formula & symmetry & method & T$_{c}$ obtained by solving the anisotropic Eliashberg equations [K] \\
\hline
CaCoNiSi2 & I-4m2 & anisotropic Eliashberg theory in PBEsol & 0.0 \\